Computed values

We ran TASK on the (010) surface of LuO2 [C2/m] (3.6 Å film) and found that its computed band gap is 4.33 eV. We ran optB88-vdW on In_Ca^{0} in Ca2Au3InAl4 intermetallic [P-4m2, No. 115] (30 atoms per supercell, pure elements as reference) (remark: doubtful: it includes the strain energy of another functional's geometry) and found that its formation energy is 2.47 eV. We ran EAM (force field) on CoCu2Al3 [P3m1] (remark: doubtful: it relaxed to a cell whose proportions differ from the given one's by over 8%) and found that its shear modulus (Hill average) is 31.40 GPa, its Young's modulus (Hill average) is 84.48 GPa, its elastic constant C11 is 140.1 GPa, its elastic constant C12 is 67.42 GPa, its elastic constant C13 is 62.10 GPa and its elastic constant C33 is 156.5 GPa. We ran rev-vdW-DF2 on the (010) facet of scandium molybdenum boride ScMoB2 [Amm2, No. 38] (4.9 Å thick film) and found that its work function is 3.72 eV. We ran PBEsol on a (110)-cut slab of tantalum osmium antimonide TaOsSb (≈13-Å-thick layer with the outermost Sb substituted by As, indices in the ordered crystal's lattice basis) and found that its mean distance to the nearest neighbour is 2.582 Å, its height between the outermost atoms is 10.79 Å and its distance from a replaced site to the nearest atom of the rest of the film is 2.612 Å. We ran r2SCAN on Ni_Al (4-fold site) in strontium platinum aluminum silicide Sr2Pt4Al3Si [C222, No. 21] (1/9 substitution) and found that its density of states within about 0.4 eV of the Fermi level is 0.456 states/eV per atom. We ran PBEsol on the (100) surface of TaCo5 [Cmmm] (3.6 Å film) and found that its density of states within about 0.2 eV of the Fermi level is 1.469 states/eV per atom and its largest spin moment on one atom is 1.496 μB. When the (010) facet of ScTa2Ru intermetallic [Immm, No. 71] (6.7 Å thick film) is calculated with HISS, the density of states within about 0.2 eV of the Fermi level is 0.794 states/eV per atom. We ran r2SCAN on NaCl-type InAs and found that its lattice constant a is 5.684 Å, its density is 6.864 g/cm³, its mean distance to the nearest neighbour is 2.842 Å and its mean distance from In to its 6 nearest neighbours is 2.842 Å. As measured, InAs (zincblende, F-43m) has a density of 5.667 g/cm³. We ran PET-OMat-S (machine-learned potential) on Mg2Ga4SnGeN8 [Amm2] and found that its bulk modulus is 140 GPa. When the (110) facet of yttrium zinc germanide YZn2Ge2 [Cmcm, No. 63] (7.8 Å thick film) is calculated with rev-vdW-DF2, the density of states within about 0.2 eV of the Fermi level is 0.448 states/eV per atom. When Ta substituting for Y in YPdZn4 [F-43m] (1 in 4) is calculated with r²SCAN+SOC, the density of states within about 0.4 eV of the Fermi level is 0.398 states/eV per atom.